Computed values

Q: What does r2SCAN give for Pd3IrFeMn3 (P4mm)?
A: The energy of formation is -0.24 eV per atom.